DFT results

According to r2SCAN+D3(BJ), a neutral vacant Hf site (site 3 of 3) in Hf3VS8 [P2/m] (24-atom supercell) has an average displacement of first-nearest-neighbor atoms away from the defect site of -0.032 Å and a greatest distance moved by any host atom of 0.143 Å.
According to r²SCAN, a neutral vacant Y site (next to 3 Bi and 3 Te) in Y8SiBi3Te4 [R-3m] (32-atom supercell) has an average displacement of first-nearest-neighbor atoms away from the defect site of -0.067 Å and a greatest distance moved by any host atom of 0.115 Å.
At the r²SCAN level, a neutral O vacancy (4-fold site) in Li2BaMnV2O8 [P-3] (42-atom cell) (remark: doubtful: the result may have an error that comes from the set-up or the analysis) shows an average displacement of first-nearest-neighbor atoms away from the defect site of 0.134 Å.
According to r²SCAN, a neutral Ta-on-Ge antisite defect (next to 1 Ge, 3 Hf and 5 Ta) in Hf2Ta3Ge4 [P21/c] (36-atom supercell) has an average displacement of first-nearest-neighbor atoms away from the defect site of 0.037 Å and a greatest distance moved by any host atom of 0.216 Å.
At the r²SCAN level, a neutral Cu-on-Si antisite defect in TiCuGeSi [P4/nmm] (32-atom supercell) shows an average displacement of first-nearest-neighbor atoms away from the defect site of 0.021 Å and a greatest distance moved by any host atom of 0.082 Å.
According to r²SCAN, a neutral vacant Ru site in Ru2RhAl3 [P-3m1] (36-atom supercell) has an average displacement of first-nearest-neighbor atoms away from the defect site of 0.018 Å and a greatest distance moved by any host atom of 0.045 Å.
According to r²SCAN, a neutral Al-on-As antisite defect (site 1 of 3) in Ga4Al2P3As3 [Pm] (24-atom supercell) has an average displacement of first-nearest-neighbor atoms away from the defect site of 0.087 Å and a greatest distance moved by any host atom of 0.123 Å.
At the r²SCAN level, a neutral Ru-on-La antisite in La2Ru3Ni [R-3m] (24-atom cell) shows an average displacement of first-nearest-neighbor atoms away from the defect site of -0.070 Å and a greatest distance moved by any host atom of 0.344 Å.
According to r²SCAN, a neutral W-on-Rh antisite (site 1 of 2) in MgWRh6 [P4/mmm] (32-atom cell) has an average displacement of first-nearest-neighbor atoms away from the defect site of 0.009 Å and a greatest distance moved by any host atom of 0.124 Å.
According to r²SCAN, a neutral vacant As site in ZnAs2 [I4122] (24-atom supercell) has an average displacement of first-nearest-neighbor atoms away from the defect site of -0.034 Å and a greatest distance moved by any host atom of 0.595 Å.
According to r²SCAN, a neutral vacant N site in Ti2PdN [R-3m] (28-atom supercell) has an average displacement of first-nearest-neighbor atoms away from the defect site of 0.062 Å and a greatest distance moved by any host atom of 0.063 Å.
At the PBEsol level, a neutral vacant Ge site (site 2 of 3) in ordered Sn0.4Ge0.6S0.2Se0.8 [Cm] (30-atom supercell) shows an average displacement of first-nearest-neighbor atoms away from the defect site of 0.089 Å and a greatest distance moved by any host atom of 0.176 Å.